First-principles data

tetragonal rubidium rhodium fluoride Rb2RhF5 (P4/mmm) by r2SCAN meta-GGA -> Rb 4p PDOS per atom integrated over occupied states 6.0, band center ε_4p − E_VBM of occupied Rb states -9.37 eV, Rh 4d PDOS per atom integrated over occupied states 7.1, band center ε_4d − E_VBM of occupied Rh states -2.06 eV, F 2p PDOS per atom integrated over occupied states 5.7, band center ε_2p − E_VBM of occupied F states -4.00 eV
orthorhombic thallium rhodium uranium sulfide TlRhUS3 (Cmcm) by r2SCAN meta-GGA -> Tl 6s PDOS per atom integrated over occupied states 1.9, DOS-weighted average of E − EF over occupied Tl 6s states -5.06 eV, Tl 6p PDOS per atom integrated over occupied states 0.9, Rh 4d PDOS per atom integrated over occupied states 8.1, DOS-weighted average of E − EF over occupied Rh 4d states -2.45 eV, U 6d PDOS per atom integrated over occupied states 2.7